Computed values

* a-InGaZnO4 obtained at a quenching rate of 270 K ps⁻¹, 24 Zn atoms, quenched structure 6, no defects: DFT (r2SCAN) (remark: such values missed their lab check; a learned potential made the glass) mean absolute ⁶⁷Zn NQCC (C_Q) over all Zn nuclei 24.8 MHz, average absolute ⁶⁷Zn NQCC (C_Q) across the 19 sites bonded to 4 O atoms 24.1 MHz, average absolute ⁶⁷Zn NQCC (C_Q) across the 4 sites bonded to 5 O atoms 21.9 MHz
* TMS-functionalized SiO2(101) (α-cristobalite, 2.4 OTMS and 2.4 OH per nm²), band of the O-H stretch of weakly hydrogen-bonded OH bonded to Si (one mode per cell), cell covering 1.6 square nanometres: r²SCAN+rVV10 (remark: not checked against measurements; one of several forms of this termination) out-of-plane IR intensity per cell 19 km/mol